Calculated properties

Task: estimate the HSE06+D3(BJ) result for ordered VSe1.75S0.25 (space group P3m1, #156).
Answer: calculated band gap 0.00 eV

Task: estimate the HSE06 hybrid DFT result for Cu2O (space group Cmcm, #63).
Answer: calculated band gap 2.00 eV
Experiment gives Cu2O (phase not stated) a band gap of 2.0 eV (direct, p-type, approximate value).

Q: What does SCAN+rVV10 give for neutral Ga_{As} (site 1 of 2) in ordered GaAs0.6Sb0.4 (space group I-4m2, #119) (30-atom host supercell, chemical potentials taken from the elemental phases) (remark: doubtful: it includes the strain energy of another functional's geometry)?
A: The formation energy is 1.77 eV.

Q: What does DFT (PBEsol) give for Fe_{Cr} in Hf2TiCrN4 (space group I-4m2, #119) (1/4 substitution) (remark: doubtful)?
A: The M_tot per cell is 10.56 μB.

Q: What does HSE06 hybrid DFT give for N_{O} (site 3 of 3) in Na3InP2O8 (space group C2/m, #12) (1/24 substitution)?
A: The calculated widest DOS gap near the Fermi level E_F is 2.803 eV, the calculated energy of the lowest unoccupied state relative to the highest occupied state is 2.803 eV, the M_tot per cell is 1 μB and the largest on-site spin moment is 0.571 μB.

Q: What does vdW-DF-cx give for As_{N} in Ti2ZnN MAX phase (1/8 substitution) (remark: doubtful: it includes the strain energy of another functional's geometry)?
A: The substitutional energy is 6.12 eV.

Q: What does MS1 give for Na2MgSnSe4 (space group I-4, #82) (remark: doubtful: it includes the strain energy of another functional's geometry)?
A: The formation energy per atom is -0.98 eV/atom.

Q: What does r2SCAN meta-GGA give for the (110) surface plane of Au2CuSn4 (space group C2/m, #12) (film thickness 3.9 Å) (remark: doubtful)?
A: The electronic density of states near the Fermi level (within about 0.2 eV) is 0.517 states/eV per atom.

Task: estimate the DFT (PBEsol) result for a neutral Ba vacancy in BaMgO2 (space group P3121) (36-atom cell, from the pure elements).
Answer: formation energy 7.88 eV

Q: What does r2SCAN meta-GGA give for Hg2GePbP4 (space group I-4, #82)?
A: The cell volume per atom is 24.7 A^3/atom.

Task: estimate the r2SCAN meta-GGA result for the (110) surface plane of Mg2ScZn (space group P4mm, #99) (film thickness 17.8 Å).
Answer: surface energy 0.96 J/m^2

Q: What does HSE06 hybrid DFT give for Au4In3Sn3Sb2 (space group Cm, #8)?
A: The electronic density of states near the Fermi level (within about 0.4 eV) is 0.341 states/eV per atom.

Q: What does HSE06 hybrid DFT give for a 2D sheet of ScAlCl6 (space group R3, #146) (1 ML)?
A: The calculated band gap is 5.39 eV.

Q: What does HISS give for neutral Va_{Se} (next to 2 Hf and 1 V) in a sheet of HfTiV2Se8 (periodic cell with 36 atoms) (remark: doubtful)?
A: The M_tot per cell is 8.898 μB.

Task: estimate the mBEEF result for HfZr2Cu (space group P4/mmm, #123).
Answer: electronic density of states near the Fermi level (within about 0.2 eV) 0.784 states/eV per atom and average v_F 2.863 10⁵ m/s

Task: estimate the BEEF-vdW result for neutral Vac_{Pt} (10-fold site) in Pt5SnSb (space group P4/mmm, #123) (28-atom host supercell, chemical potentials taken from the elemental phases) (remark: doubtful: it includes the strain energy of another functional's geometry).
Answer: formation energy 0.45 eV